Calculated properties

Within r2SCAN+rVV10, CrBr2 (chromium(II) bromide) (space group P42/mnm) (pressure: 3 GPa) is found to have a density of states within about 0.2 eV of the Fermi energy of 0.275 states/eV per atom, a spin polarization near the Fermi level of 100 % and a maximum spin magnetic moment on a single atom of 3.623 μ_B.

Within LDA (VWN), 3R-tantalum disulfide (relaxed from R3m polymorph 1) is found to have a density of states within about 0.2 eV of the Fermi energy of 0.745 states/eV per atom and a mean Fermi speed of 2.777 10⁵ m/s.

Within DFT (LDA), Re1 S2 Te2 W1 (space group P3m1) is found to have a density of states within about 0.2 eV of the Fermi energy of 0.522 states/eV per atom.

Nb1 Se4 W1 (space group P-6m2) ((0001) biaxial strain, ε = -3.6%) was studied in PBE+D3(BJ), where its density of states within about 0.2 eV of the Fermi energy equals 0.531 states/eV per atom, its strain energy equals 37.78 meV/atom and its mean in-plane stress σ_∥ (positive = tensile) equals -8.621 GPa.

Cd1 Se1 Te4 Zn4 (space group R-3m) was studied in DFT-PBEsol (remark: doubtful), where its density of states within about 0.2 eV of the Fermi energy equals 0.361 states/eV per atom.

N1 Ta1 W1 (space group P3m1) (at the lattice parameters of TaWC) was studied in DFT-PBEsol, where its density of states within about 0.2 eV of the Fermi energy equals 0.598 states/eV per atom and its mean Fermi speed equals 6.052 10⁵ m/s.

C1 Hf1 N1 W1 (space group R3m) was studied in r2SCAN+rVV10, where its density of states within about 0.2 eV of the Fermi energy equals 0.301 states/eV per atom and its mean Fermi speed equals 6.619 10⁵ m/s.

Within DFT-PBE, hafnium tin carbide MAX phase is found to have a density of states within about 0.2 eV of the Fermi energy of 0.375 states/eV per atom.

Cd1 Te2 Zn1 (space group R-3m) was studied in DFT (LDA), where its density of states within about 0.2 eV of the Fermi energy equals 0.443 states/eV per atom and its mean Fermi speed equals 5.839 10⁵ m/s.

GeSiCSn (space group P3m1) was studied in DFT-r2SCAN, where its density of states within about 0.2 eV of the Fermi energy equals 0.197 states/eV per atom.

Within DFT-r2SCAN, Co1 Ga5 Y1 (space group P4/mmm) is found to have a density of states within about 0.2 eV of the Fermi energy of 0.252 states/eV per atom.

Within DFT-r2SCAN, Pd4Se (space group P-421c) (+1% biaxial strain in the (001) plane) is found to have a density of states within about 0.2 eV of the Fermi energy of 0.470 states/eV per atom, a strain energy of 1.353 meV/atom and a mean in-plane stress σ_∥ (positive = tensile) of 1.410 GPa.

Within DFT-PBEsol, Cu3 In1 (space group Pm-3m) (at the lattice parameters of Ag3In) is found to have a density of states within about 0.2 eV of the Fermi energy of 0.360 states/eV per atom and a mean Fermi speed of 10.16 10⁵ m/s.

Within DFT (LDA), a sheet of MoTaS4 is found to have a density of states within about 0.2 eV of the Fermi energy of 0.449 states/eV per atom.

Within DFT-PBE, D023 hafnium trialuminide ((110) biaxial strain, ε = +1%) is found to have a density of states within about 0.2 eV of the Fermi energy of 0.282 states/eV per atom, a strain energy of 2.695 meV/atom and a mean in-plane stress σ_∥ (positive = tensile) of 2.455 GPa.

Within vdW-DF-C09, K2WAgBr6 (space group Fm-3m) (at 2 GPa) is found to have a density of states within about 0.2 eV of the Fermi energy of 1.088 states/eV per atom.